Simulation summary

Within r²SCAN, Pd12Bi3Te (space group P4/mmm, no. 123) is found to have a resistivity times mean free path along worst axis of 29.5 ×10⁻¹⁶ Ω m².
FePt5 (space group Amm2, no. 38) was studied in r²SCAN, where its resistivity times mean free path along worst axis equals 12.5 ×10⁻¹⁶ Ω m² and its spin polarisation of current equals 19 %.
Mg14ZnAl (space group P4/mmm, no. 123) was studied in r²SCAN, where its resistivity times mean free path along worst axis equals 11.0 ×10⁻¹⁶ Ω m².
Within r²SCAN, Ti4Ni15Zn (space group P4/mmm) is found to have a resistivity times mean free path along worst axis of 94.6 ×10⁻¹⁶ Ω m² and a spin polarisation of current of 3 %.
Ca2Cu3GaAl4 (space group P-4m2, no. 115) was studied in r²SCAN, where its resistivity times mean free path along worst axis equals 17.9 ×10⁻¹⁶ Ω m².
Ba2GaBi3 (space group Pmm2, no. 25) was studied in r2SCAN+rVV10, where its resistivity times mean free path along worst axis equals 32.5 ×10⁻¹⁶ Ω m².
Within r²SCAN, Ca2ZnGa6 (space group C2/m, no. 12) is found to have a resistivity times mean free path along worst axis of 19.0 ×10⁻¹⁶ Ω m².
Within r²SCAN, Hf2MnFe5B2 (space group P4/mbm, no. 127) is found to have a resistivity times mean free path along worst axis of 43.0 ×10⁻¹⁶ Ω m² and a spin polarisation of current of 45 %.